Simulation summary

When rock-salt SmTe (Fm-3m, cubic) (valence configuration includes 4f) is calculated with r2SCAN0, the theoretical energy gap is 1.29 eV. Measurements on it find a band gap of 0.63 eV (cubic, 4f-5d transition).